Calculated properties

RhI2(ads) → RhI(ads) + I(ads) on the Rh(111) surface by rev-vdW-DF2 (remark: the saddle has no imaginary mode on a rigid slab) => Rh-I distance in the transition state (breaking bond) 3.41 Å, net Bader charge on the adsorbate in the transition state -0.04 e, zero-point correction to the forward barrier -0.01 eV